DFT-r2SCAN predicts that orthorhombic palladium(IV) fluoride (PdF₄) (No. 43) (remark: signs depend on the cell's orientation) has a r51 (ionic) of -1.21 pm/V, a r13 (ionic) of -0.60 pm/V, a r42 (ionic) of -1.17 pm/V, a r23 (ionic) of -0.49 pm/V and a r33 (ionic) of -1.00 pm/V.